First-principles data

hybrid DFT (HSE06) run on YAl(BO3)2 (R-3) finished: calculated lowest direct bandgap = 7.48 eV